PET-OMat-S (machine-learned potential) run on AlIn6N7 in R3m, rhombohedral finished: formation energy = -0.12 eV per atom
vdW-DF-cx run on ZrLi2O3 in Cmmm, orthorhombic (remark: doubtful: it includes the strain energy of another functional's geometry) finished: formation energy = -2.91 eV per atom; vs experiment: ZrLi2O3 (C2/c): formation enthalpy = -1760.2 kJ/mol, or -3.0405 eV/atom (298.15 K)
PBEsol+D3 run on Hg2ZnTe3 in I-4m2 (remark: doubtful: it includes the strain energy of another functional's geometry) finished: formation energy = -0.16 eV per atom
SevenNet-0 (machine-learned potential) run on CaScCu2Ge2 in P-3m1 finished: formation energy = -0.61 eV per atom
TM run on InSiTe3 in C2/m (remark: doubtful: it includes the strain energy of another functional's geometry) finished: formation energy = -0.24 eV per atom
MS0 run on Sn2Mg in C2/m, monoclinic (remark: doubtful: it includes the strain energy of another functional's geometry) finished: formation energy = -0.06 eV per atom
vdW-DF2 run on GaRuV in I4mm, tetragonal (remark: doubtful: it includes the strain energy of another functional's geometry) finished: formation energy = -0.10 eV per atom
WC run on V5Ba5O14 in P-3m1, trigonal (remark: doubtful: it includes the strain energy of another functional's geometry) finished: formation energy = -2.90 eV per atom
HSE06 hybrid DFT run on Sn2AuCo3 in P-3m1, trigonal (remark: doubtful: it includes the strain energy of another functional's geometry) finished: formation energy = 0.10 eV per atom
r2SCAN+SOC run on TaAsTe in Immm, orthorhombic (remark: doubtful: it includes the strain energy of another functional's geometry) finished: formation energy = -0.38 eV per atom
MACE-MPA-0 (machine-learned potential) run on Ru5WSi4 in P4/mmm, tetragonal finished: formation energy = -0.53 eV per atom
SevenNet-l3i5 (machine-learned potential) run on TlAgO2 in R-3m, rhombohedral finished: formation energy = -0.48 eV per atom
r2SCAN+rVV10 run on Al5Co2 in P63/mmc, hexagonal finished: formation energy = -0.41 eV per atom; vs experiment: formation enthalpy = -70 kcal/mol (298 K)
DFT-LDA run on ordered PdIn0.5Al0.5 in P4/mmm, tetragonal (remark: doubtful: it includes the strain energy of another functional's geometry) finished: formation energy = -0.73 eV per atom
N12 run on Ni2VTiSi2Ge2 in Fmmm, orthorhombic (remark: doubtful: it includes the strain energy of another functional's geometry) finished: formation energy = -0.53 eV per atom
SevenNet-l3i5 (machine-learned potential) run on Ni3Ti7 in P63mc, hexagonal finished: formation energy = -0.28 eV per atom
DFT (PBEsol) run on NbTa3Hf3C7 in I4mm, tetragonal finished: formation energy = -0.83 eV per atom
r2SCAN meta-GGA run on ordered Mg0.5Cd0.5S in Pna21, orthorhombic finished: formation energy = -1.23 eV per atom
HSE06 hybrid DFT run on CuBaO2 in P3121, trigonal (remark: doubtful: it includes the strain energy of another functional's geometry) finished: formation energy = -1.48 eV per atom
vdW-DF run on TiLu2O5 in Cmcm, orthorhombic (remark: doubtful: it includes the strain energy of another functional's geometry) finished: formation energy = -3.53 eV per atom
PET-OMat-S (machine-learned potential) run on Ag2CdGeSTe3 in Ama2 finished: formation energy = -0.20 eV per atom
TM run on ordered Hf1.5Zr0.5TaWSi2 in Pm, monoclinic (remark: doubtful: it includes the strain energy of another functional's geometry) finished: formation energy = -0.81 eV per atom
r2SCAN meta-GGA run on Ir6CrMn in P-6m2, hexagonal finished: formation energy = -0.19 eV per atom
r2SCAN+SOC run on Zn6AuPt2 in C2/m, monoclinic (remark: doubtful: it includes the strain energy of another functional's geometry) finished: formation energy = -0.35 eV per atom
DFT-LDA run on BaPd4B in Pnma (remark: doubtful: it includes the strain energy of another functional's geometry) finished: formation energy = -0.50 eV per atom
mBEEF run on CrSb3Se8 in R-3m, rhombohedral (remark: doubtful: it includes the strain energy of another functional's geometry) finished: formation energy = -0.24 eV per atom
DFT-LDA run on Lu2Ge2O7 in C2/m (remark: doubtful: it includes the strain energy of another functional's geometry) finished: formation energy = -2.86 eV per atom
BEEF-vdW run on MgZnVO4 in Imma (remark: doubtful: it includes the strain energy of another functional's geometry) finished: formation energy = -2.20 eV per atom
DFT (PBEsol) run on CuRh2Mg3 in P4/mmm, tetragonal finished: formation energy = -0.32 eV per atom
HSE06 hybrid DFT run on InKF3 in R-3, rhombohedral finished: formation energy = -2.58 eV per atom
r2SCAN meta-GGA run on SrTiNiAs2 in I-4m2 finished: formation energy = -1.02 eV per atom
vdW-DF2 run on Nb3Ti3GeSi2 in P-62m, hexagonal finished: formation energy = -0.43 eV per atom